{"compound": "triclinic TlCs4I3Cl2", "space_group": "P1, triclinic", "method": "HSE", "remark": "doubtful: it includes the strain energy of another functional's geometry", "E_mix (ref. Cs4TlCl5 and Cs4TlI5, both I4) [meV per atom]": 12.15}
{"compound": "tetragonal TlCs4ICl4", "space_group": "I4/m, tetragonal", "method": "HSE", "remark": "doubtful: it includes the strain energy of another functional's geometry", "E_mix (ref. Cs4TlCl5 and Cs4TlI5, both I4) [meV per atom]": 15.74}